{"formula": "cubic hafnium titanium carbide (HfTi₃C₄)", "sg": "Pm3̄m, #221", "xc": "PET-OMAD-S (machine-learned potential)", "bulk modulus [GPa]": 220}
{"formula": "HfTa3C4", "sg": "P4/mmm", "xc": "PET-MAD-S 1.6 (machine-learned potential)", "remark": "without LO-TO splitting", "top optical phonon [cm-1]": 625}
{"formula": "tetragonal cadmium zinc sulfide (CdZnS₂)", "sg": "P4̄m2, #115", "xc": "PBE", "mean electron mass [m_e]": 0.15}
{"formula": "wurtzite ZnO", "sg": "P63mc", "xc": "HSE06@PBE", "theoretical smallest direct gap [eV]": 2.586, "experimental value": "band gap 3.3 eV (hexagonal)"}
{"formula": "orthorhombic ruthenium boride (RuB₂)", "sg": "Fddd, #70", "xc": "PBEsol", "remark": "doubtful", "density of states within about 0.2 eV of the Fermi level [states/eV per atom]": 0.060}
{"formula": "half-Heusler LiInGe", "sg": "F-43m", "xc": "PET-OMAD-S (machine-learned potential)", "volume [Å³/atom]": 20.7}
{"formula": "gallium phosphide (GaP)", "case": "at 1.5 GPa", "xc": "PBE0@PBE", "theoretical smallest direct gap [eV]": 3.646, "experimental value": "GaP (F-43m) at ambient pressure: smallest direct gap 2.74 eV (approximate)"}
{"formula": "monoclinic Cu-Al compound CuAl", "sg": "P2/m, #10", "xc": "LDA", "density of states within about 0.2 eV of the Fermi level [states/eV per atom]": 0.329}